- VPbRbO₅ (space group C2/c, No. 15): HSE calculated band gap 2.48 eV
- Cs4Rb2SbAs (space group P-6m2): HSE calculated band gap 0.56 eV
- double perovskite RhCuLa₂O₆: HSE calculated band gap 0.62 eV
- Ba₃Li₄As₄ (space group Immm, No. 71): HSE calculated band gap 0.53 eV
- Cu₂ScYSi₂ (space group P3̄m1, No. 164): HSE calculated band gap 0.00 eV
- PdRhSrP₂ (space group I4̄m2, No. 119): r²SCAN calculated band gap 0.00 eV
- LiPdGaF6 (space group P-31c): HSE calculated band gap 4.39 eV
- Sn₂PaLi₃S₆ (space group C2/m, No. 12): r²SCAN calculated band gap 1.04 eV
- NaCaSiO₄H (space group P2₁, No. 4): GW (G₀W₀@r²SCAN) calculated band gap 7.81 eV
- KGdP2O7 (space group C2): HSE calculated band gap 7.23 eV
- SrZnTeO5 (space group C2/c): GW (G₀W₀@r²SCAN) calculated band gap 4.36 eV
- HfGaF₅ (space group C2/c, No. 15): HSE calculated band gap 5.22 eV